Simulation summary

Formula & Case & Functional & Remark & Result \\
\hline
SiO2 (amorphous, 4.1 surface OH per nm²) & Cl atom (in Cl3Ta; bonded to Ta; accepting an H bond from O; Cl-Ta 2.37 Å) of the adsorbed product of the step O-H* + O-TaCl4* → (O)2TaCl3* + HCl (earlier: TaCl5 binds at O-H and loses Cl as HCl), coverage 0.69 per nm² & r2SCAN ΔSCF on r2SCAN+rVV10 geometries & not checked against measurements; one small patch, and a learned potential made the glass; the surface is metastable, as it has a lower form; the product may have lower forms & ΔEB(Cl 2p3/2) vs. the mean for inequivalent Ta-bound Cl in TaCl5(g) -1.11 eV; initial-state part of the Cl 2p3/2 shift (relative to Cl bonded to Ta in gaseous TaCl5, the mean over its unlike such atoms) -0.64 eV; final-state (screening) part of the Cl 2p3/2 shift (relative to Cl bonded to Ta in gaseous TaCl5, the mean over its unlike such atoms) -0.47 eV \\
InGaZnO4 (amorphous, 6.9 surface OH per nm²) & Cl atom (bonded to Ga of the surface; accepting 2 H bonds from O) of reacted SiCl4 (split into Cl3Si (on O) and Cl (on Ga)), coverage 0.86 per nm² & r2SCAN ΔSCF on r2SCAN+rVV10 geometries & not checked against measurements; one small patch, and a learned potential made the glass; the surface is metastable, as it has a lower form; other products may be lower & Cl 2p3/2 BE shift (reference: Cl attached to Si in SiCl4 vapor) -3.67 eV; initial-state contribution to the Cl 2p3/2 core-level shift relative to Cl bonded to Si in gas-phase SiCl4 -2.13 eV; Cl 2p3/2 final-state shift (screening part only) vs. Si-bonded Cl in SiCl4(g) -1.54 eV \\
uncovered (110) face of molybdenum & Cl atom (in ClW; bonded to W) of reacted WCl5 (split into ClW (on Mo) and 4 × Cl (on Mo)), coverage 0.89 per nm² & RPBE ΔSCF on r2SCAN+rVV10 geometries & not checked against measurements; other products may be lower; a charge-transfer final state, so the main line may lie higher & Cl 2p3/2 binding energy shift relative to Cl bonded to H in gas-phase HCl (work function of the adsorbate-free surface added) -4.54 eV \\
uncovered (111) face of iridium & Cl atom (in AlCl2; bonded to Al, and to Ir of the surface) of the adsorbed product of the step AlCl3 → AlCl2* + Cl*, coverage 0.98 per nm² & PBEsol ΔSCF on r2SCAN+rVV10 geometries & not checked against measurements; the product may have lower forms & Cl 2p3/2 binding energy shift relative to Cl bonded to Al in gas-phase AlCl3 (work function of the adsorbate-free surface added) -2.29 eV \\
bare Ru(0001) & Cl atom (bonded to H, and to Ru of the surface) of intact adsorbed HCl, coverage 0.99 per nm² & PBEsol ΔSCF on r2SCAN+rVV10 geometries & not checked against measurements; at best metastable, as a reacted form is lower & Cl 2p3/2 binding energy shift relative to Cl bonded to H in gas-phase HCl (work function of the adsorbate-free surface added) -1.85 eV \\
H/Si(111) (1 ML, one H on each top Si) & Cl atom (in ClMoO2; bonded to Mo) of the adsorbed product of the step Si-H* + MoO2Cl2 → Si-MoO2Cl* + HCl, coverage 0.87 per nm² & PBEsol ΔSCF on r2SCAN+rVV10 geometries & not checked against measurements; the product may have lower forms; less sure, as electrons probably drifted into a level that the hole pulls down & Cl 2p3/2 BE shift (reference: Cl attached to Mo in MoO2Cl2 vapor) -2.46 eV \\
Al2O3 (amorphous, 7.2 surface OH per nm²) & Cl atom (bonded to W; one of 4 alike) of intact adsorbed WOCl4, coverage 0.90 per nm² & r2SCAN ΔSCF on r2SCAN+rVV10 geometries & not checked against measurements; one small patch, and a learned potential made the glass; the surface is metastable, as it has a lower form; a bond of the surface opens & Cl 2p3/2 BE shift (reference: Cl attached to W in WOCl4 vapor) -1.84 eV; initial-state contribution to the Cl 2p3/2 core-level shift relative to Cl bonded to W in gas-phase WOCl4 -0.98 eV; Cl 2p3/2 final-state shift (screening part only) vs. W-bonded Cl in WOCl4(g) -0.86 eV \\
hydroxylated (-111) surface of monoclinic HfO2 with 2.3 terminal and 2.3 bridging OH groups per nm² & Cl atom (in Cl5Si2; bonded to Si, and to Hf of the surface; one of 2 alike) of reacted Si2Cl6 (split into Cl5Si2 (on Hf and O) and Cl (on Hf)), coverage 0.76 per nm² & r2SCAN ΔSCF on r2SCAN+rVV10 geometries & not checked against measurements; other products may be lower & Cl 2p3/2 BE shift (reference: Cl attached to Si in Si2Cl6 vapor) -1.63 eV; initial-state contribution to the Cl 2p3/2 core-level shift relative to Cl bonded to Si in gas-phase Si2Cl6 -0.26 eV; Cl 2p3/2 final-state shift (screening part only) vs. Si-bonded Cl in Si2Cl6(g) -1.37 eV \\